Ce-doped antipolar orthorhombic Pbca Hf₀.₅Zr₀.₅O₂ with 12.5% of the cation sites occupied by Ce (0% biaxial strain relative to the polar phase's (001) plane, lowest-energy orientation for this phase, one Hf₁₄Zr₁₄Ce₄O₆₄ SQS cell) was studied in r2SCAN+rVV10, where its mean Bader charge of Ce equals 2.41 e, its mean Bader charge of Hf equals 2.73 e, its mean Bader charge of Zr equals 2.69 e and its mean Bader charge of O equals -1.34 e.